Calculated properties

cubic Ni3Si (space group Pm-3m), iridium substitutional on nickel (IrNi) by DFT (r2SCAN) (remark: not checked against measurements) => solution energy of Ir relative to bulk Ir and bulk Ni 0.36 eV
cubic RuTi (space group Pm-3m), hafnium substitutional on ruthenium (HfRu), chemical-potential range limited by precipitation of the pure elements or by vacancies forming spontaneously, without other compounds as competing phases by PBEsol on r2SCAN geometries (remark: not checked against measurements; may not be converged with the cell's size) => dissolution energy of Hf from bulk Hf (Ru-rich) 2.63 eV, dissolution energy of Hf from bulk Hf (Ti-rich) 1.12 eV
CoSi2 (space group Fm-3m), Nb on Co's site, rich limits set by the pure elements or spontaneous vacancies, ignoring other compounds by DFT (r2SCAN) (remark: not checked against measurements) => dissolution energy of Nb from bulk Nb (Co-rich) 2.64 eV, dissolution energy of Nb from bulk Nb (Si-rich) 1.41 eV
Ir atom inserted into amorphous Hf2Si2O5N2, net charge +1, Fermi energy at midgap, cell average over ground-state sites by PBEsol on r2SCAN geometries (remark: not checked against measurements; a learned potential made the glass) => dissolution energy relative to bulk Ir 2.88 eV, incorporation energy relative to an isolated Ir atom -5.49 eV
glassy GeSe2, one H2O molecule, most stable location in one simulation box, center-to-nearest-atom distance in undisturbed glass: 3.13 Å, shortest contact: H···Se 2.61 Å by PBE0-D3(BJ) on r2SCAN+rVV10 geometries (remark: not checked against measurements; a learned potential made the glass) => solution energy (relative to the free gas, negative if bound) -0.49 eV
tetragonal W2N (space group I41/amd), zirconium substitutional on tungsten (ZrW) by optB86b-vdW on r2SCAN geometries (remark: not checked against measurements; the host's order may not be its lowest) => solution energy of Zr relative to bulk Zr and bulk W -2.23 eV
cubic NiSi2 (space group Fm-3m), silver substitutional on silicon (AgSi) by RPBE on r2SCAN geometries (remark: not checked against measurements) => solution energy of Ag relative to bulk Ag and bulk Si 0.52 eV
Ti5Si3 (space group P63/mcm), interstitial V by RPBE on r2SCAN geometries (remark: not checked against measurements) => dissolution energy of V, referenced to bulk V 2.45 eV
orthorhombic ZrSi2 (space group Cmcm), gold substitutional on zirconium (AuZr) by optB86b-vdW on r2SCAN geometries (remark: not checked against measurements) => solution energy of Au relative to bulk Au and bulk Zr 3.96 eV
glassy GeO2, one NH3 molecule, most stable location in one simulation box, center-to-nearest-atom distance in undisturbed glass: 2.49 Å, shortest contact: H···O 1.98 Å by PBE0-D3(BJ) on r2SCAN+rVV10 geometries (remark: not checked against measurements; a learned potential made the glass) => solution energy (relative to the free gas, negative if bound) -1.09 eV
trigonal V2N (space group P-31m), zirconium substitutional on vanadium (Zr_V) by PBEsol on r2SCAN geometries (remark: not checked against measurements) => solution energy of Zr relative to bulk Zr and bulk V 0.60 eV
orthorhombic TiSi (space group Pnma), tantalum substitutional on titanium (TaTi), chemical-potential range limited by precipitation of the pure elements or by vacancies forming spontaneously, without other compounds as competing phases by optB86b-vdW on r2SCAN geometries (remark: not checked against measurements) => dissolution energy of Ta from bulk Ta (Ti-rich) 0.55 eV, dissolution energy of Ta from bulk Ta (Si-rich) -1.00 eV
cubic WN (space group Pm-3m), tin substitutional on tungsten (SnW) by PBEsol on r2SCAN geometries (remark: not checked against measurements) => solution energy of Sn relative to bulk Sn and bulk W 4.13 eV
hexagonal ZrB2 (space group P6/mmm), sodium substitutional on zirconium (NaZr) by RPBE on r2SCAN geometries (remark: not checked against measurements; may not be converged with the cell's size) => solution energy of Na relative to bulk Na and bulk Zr 4.32 eV
cubic AuAl2 (space group Fm-3m), osmium substitutional on aluminum (OsAl) by PBEsol on r2SCAN geometries (remark: not checked against measurements) => solution energy of Os relative to bulk Os and bulk Al 3.08 eV
PtAl2 (space group Fm-3m), Ti on Al's site by optB86b-vdW on r2SCAN geometries (remark: not checked against measurements) => solution energy of Ti relative to bulk Ti and bulk Al 0.51 eV
cubic OsAl (space group Pm-3m), manganese substitutional on osmium (MnOs) by PBEsol on r2SCAN geometries (remark: not checked against measurements) => solution energy of Mn relative to bulk Mn and bulk Os 0.16 eV
Mo3Al (space group Pm-3n), Zn on Mo's site by RPBE on r2SCAN geometries (remark: not checked against measurements) => solution energy of Zn relative to bulk Zn and bulk Mo 1.58 eV
cubic RhAl (space group Pm-3m), osmium substitutional on rhodium (OsRh), chemical-potential range limited by precipitation of the pure elements or by vacancies forming spontaneously, without other compounds as competing phases by PBEsol on r2SCAN geometries (remark: not checked against measurements) => dissolution energy of Os from bulk Os (Rh-rich) 1.07 eV, dissolution energy of Os from bulk Os (Al-rich) -0.87 eV
trigonal Ni2Al3 (space group P-3m1), phosphorus in an interstitial position (P_i), minimum-energy configuration, P uptake from P2 gas by PBEsol on rescaled r2SCAN geometries (remark: not checked against measurements) => heat of solution without zero-point correction -0.51 eV, energy of solution corrected for zero-point vibrations using r2SCAN frequencies -0.48 eV
Rh atom inserted into amorphous Zn2SiO4, in the 0 charge state, mean over the most stable site of each cell by PBEsol on r2SCAN geometries (remark: not checked against measurements; a learned potential made the glass; the glass settled further in some cells) => dissolution energy relative to bulk Rh 2.94 eV, incorporation energy relative to an isolated Rh atom -3.73 eV
Ti2CN (space group I41/amd), Pt on N's site, an ordered alloy by DFT (r2SCAN) (remark: not checked against measurements) => dissolution energy of Pt with bulk Pt and N2 as reference states 6.74 eV
hexagonal Ta5N6 (space group P63/mcm), beryllium in an interstitial position (Be_i) by optB86b-vdW on r2SCAN geometries (remark: not checked against measurements) => dissolution energy of Be, referenced to bulk Be 0.91 eV
cubic Al (space group Fm-3m), silver substitutional (AgAl) by PBEsol on r2SCAN geometries (remark: not checked against measurements) => dissolution energy of Ag, referenced to bulk Ag -0.04 eV
borosilicate glass with four B to 15 Si (modelled as Si30B8O72), one CO2 molecule, at one cell's lowest site, centred 2.8 Å from the nearest atom of the undisturbed glass, closest contact C to O 2.84 Å by r2SCAN on r2SCAN+rVV10 geometries (remark: not checked against measurements; the glass is a bond-switching model) => solution energy (relative to the free gas, negative if bound) -0.23 eV
Pd atom inserted into amorphous Ta50C25N25, atom relaxed after insertion at the largest voids, unweighted mean over sites by RPBE on r2SCAN geometries (remark: not checked against measurements; a learned potential made the glass; the glass settled further at some sites) => dissolution energy relative to bulk Pd 0.46 eV
cubic IrAl (space group Pm-3m), antimony substitutional on iridium (SbIr) by RPBE on r2SCAN geometries (remark: not checked against measurements; may not be converged with the cell's size) => solution energy of Sb relative to bulk Sb and bulk Ir 5.02 eV
Ir atom inserted into amorphous WO3, net charge +3, Fermi energy at midgap, cell average over ground-state sites by PBEsol on r2SCAN geometries (remark: not checked against measurements; a learned potential made the glass; the glass settled further in some cells) => dissolution energy relative to bulk Ir -0.35 eV, incorporation energy relative to an isolated Ir atom -8.72 eV
borosilicate glass with four B for every 15 Si, containing one interstitial La atom, net charge +1, Fermi energy at midgap, cell average over ground-state sites by DFT (r2SCAN) (remark: not checked against measurements; the glass is a bond-switching model) => dissolution energy relative to bulk La -1.40 eV, incorporation energy relative to an isolated La atom -5.33 eV
an extra Rh atom in densified amorphous SiO2, charge -1, Fermi level at mid-gap, mean over cells' lowest sites by HSE06 on r2SCAN geometries (remark: not checked against measurements; the glass is a bond-switching model) => incorporation energy relative to an isolated Rh atom 0.79 eV
cubic TaC (space group Fm-3m), osmium substitutional on tantalum (OsTa), chemical-potential range limited by precipitation of the pure elements or by vacancies forming spontaneously, without other compounds as competing phases by DFT (r2SCAN) (remark: not checked against measurements) => dissolution energy of Os from bulk Os (Ta-rich) 3.08 eV, dissolution energy of Os from bulk Os (C-rich) 2.45 eV
glassy TiSi2O6, one H2O molecule, most stable location in one simulation box, center-to-nearest-atom distance in undisturbed glass: 2.14 Å, shortest contact: O···Ti 2.24 Å by r2SCAN on r2SCAN+rVV10 geometries (remark: not checked against measurements; a learned potential made the glass; bonds of the glass change) => solution energy (relative to the free gas, negative if bound) -0.66 eV